Simulation summary

| compound | case | theory | remark | complexation free energy at 25 °C (reactant complex minus separated reactants) [kJ/mol] | Gibbs free energy of the first transition state (Y-O bond formation) relative to the separated reactants at 25 °C [kJ/mol] | ΔG(INT1) at 25 °C relative to separated reactants (scissile bond intact, incoming non-water ligand coordinated to the metal) [kJ/mol] | ΔG(IM2) relative to isolated reactants (bond unbroken, new metal-bound group other than H₂O, T = 25 °C) [kJ/mol] | Gibbs free energy of TS3 (2 H transfers) relative to the separated reactants at 25 °C [kJ/mol] | G(INT3) − G(separated reactants) at 25 °C with the bond intact and a new non-water group bound to the metal [kJ/mol] |
|---|---|---|---|---|---|---|---|---|---|
| aqueous-phase scission of the yttrium–oxygen bond in YCl<sub>2</sub>(H<sub>2</sub>O)-OY(OH)<sub>2</sub>(H<sub>2</sub>O) (a molecular model for Y<sub>2</sub>O<sub>3</sub>) by H<sub>2</sub>O<sub>2</sub> (whose oxygen–oxygen bond stays intact) | 3 further explicit waters, etchant at 1 mol/L, a path on which the metal first binds the new group | r²SCAN-D4/SMD//B3LYP-D4 | this method missed its lab check; includes the metal's uptake of water; the metal may hold too few waters; forms with a further bridge, which can be much lower, were left out | -89.6 | -59.2 | -89.4 | -101.7 | -77.8 | -73.4 |